{"compound": "monoclinic Pb6Se5", "space_group": "C2/m, no. 12", "system": "(021) facet", "method": "r2SCAN+rVV10", "surface energy per unit area [J/m2]": 0.4}
{"compound": "Ba2SrSeO6", "space_group": "Fm-3m", "method": "DFT (r2SCAN)", "shear modulus [GPa]": 60, "modulus of elasticity in tension [GPa]": 154}